Simulation summary

TiPdIrAu [I-4m2]; SevenNet-0 (machine-learned potential); bulk modulus 201 GPa
TiV2Rh9 [P-3m1]; PET-OMAD-S (machine-learned potential) (remark: without LO-TO splitting); highest-frequency Γ mode without LO–TO splitting 269 cm^-1